DFT results

| compound | symmetry | system | method | calculated electronic band gap [eV] |
|---|---|---|---|---|
| Ga3MgO | Pm-3m | - | TM | 0.00 |
| Rb4SSe | R-3m | on the lattice of Cs4SSe | RS-DDH | 3.43 |